Task: estimate the r2SCAN+rVV10 with HSE06 band edges result for the 2D heterostructure ZrSeS/WS$_2$ (remark: this method failed a lab check: barrier for holes).
Answer: valence band offset E$_v$(WS$_2$) − E$_v$(ZrSeS) 0.358 eV

Task: estimate the HSE06 with spin–orbit coupling result for a SiGe (81.25% Ge)/SiSn (6.25% Sn) heterostructure, coherently strained to (001)-oriented Si$_{0.75}$Ge$_{0.25}$.
Answer: conduction band offset E$_c$(Si$_{0.9375}$Sn$_{0.0625}$) − E$_c$(Si$_{0.1875}$Ge$_{0.8125}$) -0.322 eV, valence band offset E$_v$(Si$_{0.1875}$Ge$_{0.8125}$) − E$_v$(Si$_{0.9375}$Sn$_{0.0625}$) 0.598 eV, calculated E$_g$(Si$_{0.1875}$Ge$_{0.8125}$) 0.692 eV and calculated E$_g$(Si$_{0.9375}$Sn$_{0.0625}$) 0.967 eV

Q: What does r²SCAN give for P in place of Si at the interface of TiSi(010) on Si(110) (0.8×10¹⁴ per cm²) (remark: an idealized interface; this method failed its lab check)?
A: The change in n-type Schottky barrier height (doped − undoped) is -0.01 eV.

Task: estimate the r2SCAN with HSE06 band edges result for TaRh3 on GaN(0001) (remark: this method failed its lab check).
Answer: Schottky barrier to the conduction band 1.54 eV and Schottky barrier to the valence band 1.61 eV

Task: estimate the r²SCAN result for MoIr$_3$/β-Ga$_2$O$_3$ (100).
Answer: interfacial energy per unit area (γ$_{int}$) 1.84 J/m^2

Q: What does r2SCAN+rVV10 with HSE06 band edges give for orthorhombic perovskite BaTiO$_3$ (100) contacted by hexagonal AuSn (10$\bar{1}$0) (remark: this method failed a lab check: a barrier's change between two metals on one substrate)?
A: The Schottky barrier to the conduction band is 0.20 eV and the Schottky barrier to the valence band is 3.31 eV.

Q: What does r²SCAN give for Ga3In on amorphous ZrO2 (remark: a learned potential made the glass)?
A: The Φ$_m$,vac (separated metal slab) is 4.161 eV and the unrelaxed work of separation is 0.729 J/m^2.

Q: What does r²SCAN give for Ti$_5$Si$_3$/Si (100), with Pt segregated at the interface?
A: The interfacial energy per unit area (γ$_{int}$) is 0.42 J/m^2.